Computed values

hydroxylated bixbyite Y2O3(111), with 3.1 bridging OH per nm², surface Y atom (bonded to 5 O; 1.6 Å below the adsorbate-free surface's top heavy atom; one of 2 alike) beside the adsorbed product of the step O-H* + AlMe3 → O-AlMe2* + CH4, coverage 0.52 per nm² by PBEsol ΔSCF on r2SCAN+rVV10 geometries (remark: its lab check passed, but had no case like this; the product may have lower forms; less sure for a transition metal in a compound) → core-level Y 3d5/2 binding-energy shift (relative to the substrate's own line) 0.20 eV